Computed values

## BN (space group Cmc21), Si_N, +1% biaxial strain in the (11-20) plane, 1/16 doping
WC results
net spin moment of the cell: 1 μB
largest spin moment on one atom: 0.106 μB